Simulation summary

According to r2SCAN, Sr6Mg23 (Fm-3m) has an average Bader volume of Sr of 25.6 Å3 and an average Bader volume of Mg of 28.5 Å3.